Calculated properties

With ωB97M-V//ωB97X-D3(BJ), we obtain for the gas-phase ion-pair formation e⁻ + PCl2(hmds) → PCl(hmds)⁺ + Cl⁻ + e⁻ (hmds: bis(trimethylsilyl)amido) (remark: not checked against measurements) a thermochemical threshold at 0 K of 6.17 eV.
With CCSD(T)//ωB97X-D3(BJ), we obtain for the gas-phase dissociative ionization e⁻ + AsH(OiPr)2 → As(OiPr)2 + H⁺ + 2 e⁻ (remark: not checked against measurements) a thermochemical threshold at 0 K of 16.54 eV.
With ωB97M-V//ωB97X-D3(BJ), we obtain for the gas-phase ion-pair formation e⁻ + MgCpPh → MgPh⁺ + Cp⁻ + e⁻ (remark: not checked against measurements) a thermochemical threshold at 0 K of 8.39 eV.
Calculations on the gas-phase dissociative electron attachment e⁻ + SbMe2Ph → SbMe2⁻ + Ph with r²SCAN-D4//ωB97X-D3(BJ) (remark: not checked against measurements) yield a thermochemical threshold at 0 K of 1.94 eV.
With ωB97M-V//ωB97X-D3(BJ), we obtain for e⁻ + MoF5(hmds) → MoF5 + hmds⁻ (gas-phase DEA) (hmds: bis(trimethylsilyl)amido) (remark: not checked against measurements) a thermochemical threshold at 0 K of -0.29 eV.
Calculations on the gas-phase dissociative ionization e⁻ + CoCp(CO)(py) → Co(CO)(py)⁺ + Cp + 2 e⁻ (py: pyridine) with B2GP-PLYP-D3(BJ)//ωB97X-D3(BJ) (remark: not checked against measurements; the double hybrid and the other functionals disagree; a ground state's spin is unsure; spin-contaminated) yield a thermochemical threshold at 0 K of 7.63 eV.
Calculations on the gas-phase dissociative electron attachment e⁻ + NbF4(NHtBu) → NbF3(NHtBu) + F⁻ with PBE0-D3(BJ)//ωB97X-D3(BJ) (remark: not checked against measurements) yield a thermochemical threshold at 0 K of 1.88 eV.
Calculations on the gas-phase dissociative ionization e⁻ + CoF(iPr-amd) → Co(iPr-amd) + F⁺ + 2 e⁻ (iPr-amd: N,N'-diisopropylacetamidinato) with PBE0-D3(BJ)//ωB97X-D3(BJ) (remark: not checked against measurements) yield a thermochemical threshold at 0 K of 23.01 eV.
Calculations on the gas-phase dissociative ionization e⁻ + AlCl2(OtBu) → AlCl2 + OtBu⁺ (rearranged) + 2 e⁻ with CCSD(T)//ωB97X-D3(BJ) (remark: not checked against measurements) yield a thermochemical threshold at 0 K of 10.98 eV.
Calculations on the gas-phase dissociative electron attachment e⁻ + MgCp(iPr) → MgCp⁻ + iPr with PBE0-D3(BJ)//ωB97X-D3(BJ) (remark: not checked against measurements) yield a thermochemical threshold at 0 K of 1.12 eV.
With r²SCAN-D4//ωB97X-D3(BJ), we obtain for the gas-phase ion-pair formation e⁻ + BMe2(CH2Ph) → BMe(CH2Ph)⁺ (rearranged) + CH3⁻ + e⁻ (remark: not checked against measurements) a thermochemical threshold at 0 K of 9.90 eV.
With B2GP-PLYP-D3(BJ)//ωB97X-D3(BJ), we obtain for the gas-phase dissociative ionization e⁻ + PMe2(OiPr) → PMe2 + OiPr⁺ (rearranged) + 2 e⁻ (remark: not checked against measurements) a thermochemical threshold at 0 K of 9.25 eV.
With r²SCAN-D4//ωB97X-D3(BJ), we obtain for the gas-phase dissociative ionization e⁻ + Zr(OMe)4(PH3) → Zr(OMe)3(PH3) + OCH3⁺ (rearranged) + 2 e⁻ (remark: not checked against measurements) a thermochemical threshold at 0 K of 11.93 eV.
Calculations on the gas-phase dissociative ionization e⁻ + Ti(NHtBu)(OMe)3 → Ti(NHtBu)(OMe)2 + OCH3⁺ (rearranged) + 2 e⁻ with ωB97M-V//ωB97X-D3(BJ) (remark: not checked against measurements) yield a thermochemical threshold at 0 K of 11.08 eV.
Calculations on the gas-phase dissociative ionization e⁻ + LaCl2(OEt) → LaCl2⁺ + OEt + 2 e⁻ with CCSD(T)//ωB97X-D3(BJ) (remark: not checked against measurements; a structure keeps a stray imaginary mode) yield a thermochemical threshold at 0 K of 11.02 eV.
Calculations on the gas-phase dissociative ionization e⁻ + Ru(NH2)(hfac)(CO)2 → Ru(NH2)(hfac)(CO) + CO⁺ + 2 e⁻ (hfac: hexafluoroacetylacetonato) with r²SCAN-D4//ωB97X-D3(BJ) (remark: not checked against measurements; a ground state's spin is unsure) yield a thermochemical threshold at 0 K of 15.64 eV.
Calculations on the gas-phase dissociative ionization e⁻ + ScEt3 → ScEt2 + C2H5⁺ + 2 e⁻ with r²SCAN-D4//ωB97X-D3(BJ) (remark: not checked against measurements) yield a thermochemical threshold at 0 K of 11.04 eV.
With r²SCAN-D4//ωB97X-D3(BJ), we obtain for the gas-phase dissociative electron attachment e⁻ + Hf(OMe)3(OSiMe3) → Hf(OMe)2(OSiMe3) + OCH3⁻ (remark: not checked against measurements) a thermochemical threshold at 0 K of 3.51 eV.
Calculations on the gas-phase dissociative ionization e⁻ + InH2(NMe2) → InH2 + NMe2⁺ (rearranged) + 2 e⁻ with CCSD(T)//ωB97X-D3(BJ) (remark: not checked against measurements) yield a thermochemical threshold at 0 K of 8.55 eV.
With CCSD(T)//ωB97X-D3(BJ), we obtain for the gas-phase dissociative ionization e⁻ + TiCl3(NMe2) → TiCl2(NMe2)⁺ + Cl + 2 e⁻ (remark: not checked against measurements; some of this molecule's thresholds have a large triples correction) a thermochemical threshold at 0 K of 11.75 eV.
Calculations on the gas-phase dissociative ionization e⁻ + AlBr3(PMe3) → AlBr3 + PMe3⁺ + 2 e⁻ with CCSD(T)//ωB97X-D3(BJ) (remark: not checked against measurements) yield a thermochemical threshold at 0 K of 9.43 eV.
With CCSD(T)//ωB97X-D3(BJ), we obtain for the gas-phase dissociative ionization e⁻ + OsOF4 → OsOF3 + F⁺ + 2 e⁻ (remark: not checked against measurements; some of this molecule's thresholds have a large triples correction) a thermochemical threshold at 0 K of 20.94 eV.
With B2GP-PLYP-D3(BJ)//ωB97X-D3(BJ), we obtain for the gas-phase dissociative ionization e⁻ + Ru(acac)2(cod) → Ru(acac)(cod)⁺ + acac + 2 e⁻ (acac: acetylacetonato, cod: 1,5-cyclooctadiene) (remark: not checked against measurements) a thermochemical threshold at 0 K of 9.64 eV.
Calculations on the gas-phase dissociative electron attachment e⁻ + PtCl2(cod) → PtCl(cod)⁻ (rearranged) + Cl (cod: 1,5-cyclooctadiene) with PBE0-D3(BJ)//ωB97X-D3(BJ) (remark: not checked against measurements) yield a thermochemical threshold at 0 K of 1.98 eV.